C4 Cl4 S3 [P-1]
functional: rVV10
hole effective mass m_h* harmonically averaged over directions: 3.366 m_0

Cs2MoI3Br3 [P-3m1]
functional: LDA+SOC
DOS within ~0.4 eV of E_F: 0.460 states/eV per atom
largest local magnetic moment (spin contribution): 1.732 μB
maximum absolute site-resolved orbital moment m_orb: 0.159 μB

Ag1 La2 O1 P2 [C2/m]
functional: HSE06
calculated smallest direct gap: 0.652 eV

Ta-Rh compound TaRh2 [Cmcm]
functional: r2SCAN
DOS within ~0.2 eV of E_F: 0.637 states/eV per atom
ΔE relative to Pnma: 34.54 meV per atom